Calculations on sinoite (disilicon dinitride oxide) with DD-RSH-CAM yield a calculated DD-RSH-CAM minimum direct gap minus fundamental gap of 0.00 eV. Calculations on BiCuO2 (space group C2/c) with DD-RSH-CAM with spin-orbit coupling yield a calculated DD-RSH-CAM minimum direct gap minus fundamental gap of 0.53 eV.